{"formula": "CaZrB4", "sg": "P6/mmm, hexagonal", "xc": "PET-OMat-S (machine-learned potential)", "formation energy per atom [eV/atom]": -0.6}
{"formula": "TiVGe", "sg": "P4/nmm, tetragonal", "xc": "PBEsol+SOC", "electronic density of states near the Fermi level (within about 0.2 eV) [states/eV per atom]": 0.556}
{"formula": "CaMg2Ag2", "sg": "I4/mmm, tetragonal", "case": "(100) in-plane biaxial strain of +2%", "xc": "vdW-DF2", "cell volume per atom [Å^3/atom]": 25}
{"formula": "Zr4Ti4Si3Ge", "sg": "I4mm, tetragonal", "xc": "PBEsol", "bulk modulus K [GPa]": 140}